| Compound | Space group | System | measured | Theory | Remark | Result |
|---|---|---|---|---|---|---|
| Ta2Si | Ibam, no. 72 | substitutional As impurity at the Si site, under -1% of biaxial strain in the (100) plane, 1 in 8 | - | LDA | - | average DOS within approximately ±0.4 eV of the Fermi level 0.597 states/eV per atom |
| MnP-type PdGe | Pnma | neutral Pd vacancy, 32-atom cell | - | GGA-PBEsol | - | average DOS within approximately ±0.4 eV of the Fermi level 0.292 states/eV per atom |
| TiCo6Si3Ge3 | P3m1 | - | - | GGA-PBEsol | - | average DOS within approximately ±0.4 eV of the Fermi level 0.690 states/eV per atom; degree of spin polarisation around EF -0.69 %; largest on-site spin moment 0.111 μ_B; mixing enthalpy with respect to P6/mmm TiCo6Ge6 and P6/mmm TiCo6Si6 15.23 meV/atom |
| NiSi2 | Fm-3m | Cu substituting for Ni, 25% Cu | - | LDA | - | average DOS within approximately ±0.4 eV of the Fermi level 0.319 states/eV per atom |
| ordered Zr0.25Ti0.75N | Pm-3m, no. 221 | neutral Zr-on-Ti antisite defect, 32-atom cell | - | GGA-PBEsol | - | average DOS within approximately ±0.4 eV of the Fermi level 0.392 states/eV per atom |
| TaMoGeSi3 | P4mm, no. 99 | - | - | LDA | - | average DOS within approximately ±0.4 eV of the Fermi level 0.252 states/eV per atom |
| MoVS2Se2 | P3m1 | neutral Mo-on-Se antisite (next to 3 V), 24-atom cell | - | LDA | - | average DOS within approximately ±0.4 eV of the Fermi level 0.238 states/eV per atom; total spin magnetic moment of the cell 0.000 μ_B; largest on-site spin moment 0.000 μ_B |
| Hf5NbC2N4 | P-3m1, no. 164 | - | - | GGA-PBE | - | average DOS within approximately ±0.4 eV of the Fermi level 0.298 states/eV per atom |
| TiNb2Al9 | C2/m | - | - | GGA-PBEsol | - | average DOS within approximately ±0.4 eV of the Fermi level 0.270 states/eV per atom |
| Ge3C | R3m, no. 160 | substitutional Sb impurity at the Ge site (next to 3 C), 1 in 21 | - | LDA | - | average DOS within approximately ±0.4 eV of the Fermi level 0.149 states/eV per atom |
| Al3In | I4/mmm | Ge substituting for In, 1 in 9 | - | LDA | doubtful | average DOS within approximately ±0.4 eV of the Fermi level 0.389 states/eV per atom |
| ordered Sn0.125Ge0.625Si0.25 | P3m1, no. 156 | substitutional P impurity at the Sn site, 1 in 4 | - | GFN1-xTB (tight binding) | - | average DOS within approximately ±0.4 eV of the Fermi level 0.154 states/eV per atom |
| TiCrN2 | P-6, no. 174 | - | - | GGA-PBEsol | - | average DOS within approximately ±0.4 eV of the Fermi level 0.420 states/eV per atom; degree of spin polarisation around EF 11.91 %; largest on-site spin moment 0.286 μ_B |
| TaC | I4/mmm | under -2% of biaxial strain in the (001) plane | - | LDA | doubtful: the k-mesh, or the interpolation on it, may be too coarse | average DOS within approximately ±0.4 eV of the Fermi level 0.306 states/eV per atom |
| TiMo3Te8 | Pm, no. 6 | substitutional Bi impurity at the Te site (site 3 of 8), 12.5% Bi | - | rSCAN | - | average DOS within approximately ±0.4 eV of the Fermi level 0.515 states/eV per atom |
| WTaTe4 | P-6m2, no. 187 | neutral vacancy on the W sublattice, 24-atom cell | - | LDA | - | average DOS within approximately ±0.4 eV of the Fermi level 0.680 states/eV per atom |
| TaMo3S6Se2 | Imm2, no. 44 | neutral vacancy on the Se sublattice, 24-atom cell | - | GFN1-xTB (tight binding) | - | average DOS within approximately ±0.4 eV of the Fermi level 0.373 states/eV per atom |
| LaIn2Ga4 | Cmm2, no. 35 | - | - | r²SCAN | doubtful | average DOS within approximately ±0.4 eV of the Fermi level 0.203 states/eV per atom |
| V3CN2 | P-3m1 | neutral V vacancy (next to 6 N), 24-atom cell | - | GGA-PBEsol | - | average DOS within approximately ±0.4 eV of the Fermi level 0.646 states/eV per atom |
| ordered Zr0.5Ti0.5N | P2/m, no. 10 | substitutional Hf impurity at the Zr site (site 3 of 3), 12.5% Hf | - | RPBE | - | average DOS within approximately ±0.4 eV of the Fermi level 0.369 states/eV per atom |
| B2 MnPd | Pm-3m, no. 221 | - | MnPd (P4/mmm): ordered moment = 4.4 μB (for Mn, neutron diffraction) | r²SCAN | - | average DOS within approximately ±0.4 eV of the Fermi level 0.476 states/eV per atom; largest on-site spin moment 4.180 μ_B |
| Ti2Ta2NbVC6 | Amm2 | neutral C vacancy (site 2 of 6), 24-atom cell | - | GGA-PBEsol | doubtful: it relaxed to a cell whose proportions differ from the given one's by over 8% | average DOS within approximately ±0.4 eV of the Fermi level 0.360 states/eV per atom |
| honeycomb Na2IrO3 | - | substitutional Al impurity at the Ir site, 16.7% Al | - | LDA | doubtful | average DOS within approximately ±0.4 eV of the Fermi level 0.510 states/eV per atom; degree of spin polarisation around EF -13.90 %; total spin magnetic moment of the cell 2.823 μ_B |
| Ti4C3 | C2/m | under +3% of biaxial strain in the (10-10) plane | - | GGA-PBE | - | average DOS within approximately ±0.4 eV of the Fermi level 0.645 states/eV per atom |
| WB4 | Immm, no. 71 | under +1.5% of biaxial strain in the (001) plane | - | GGA-PBE | - | average DOS within approximately ±0.4 eV of the Fermi level 0.105 states/eV per atom |
| BiPd | P63/mmc, no. 194 | neutral Pd-on-Bi antisite defect, 32-atom cell | - | GGA-PBE | - | average DOS within approximately ±0.4 eV of the Fermi level 0.514 states/eV per atom |
| LiNiAl2 | Fm-3m, no. 225 | neutral vacancy on the Ni sublattice, 32-atom cell | - | WC | - | average DOS within approximately ±0.4 eV of the Fermi level 0.251 states/eV per atom |
| HfMoN2 | P-6m2, no. 187 | - | - | LDA | - | average DOS within approximately ±0.4 eV of the Fermi level 0.544 states/eV per atom |
| 1T-PtSe2 | P-3m1 | In substituting for Pt, under +2.4% of biaxial strain in the (0001) plane, 1 in 9 | - | GGA-PBE | - | average DOS within approximately ±0.4 eV of the Fermi level 0.311 states/eV per atom |
| Ca2Pd3Ge | R-3m, no. 166 | - | - | GGA-PBEsol | - | average DOS within approximately ±0.4 eV of the Fermi level 0.364 states/eV per atom |
| ZrTiVN3 | P3m1, no. 156 | - | - | rSCAN | - | average DOS within approximately ±0.4 eV of the Fermi level 0.517 states/eV per atom |
| ordered Hf0.5Zr0.5C | P4/mmm, no. 123 | - | - | revTPSS | - | average DOS within approximately ±0.4 eV of the Fermi level 0.155 states/eV per atom |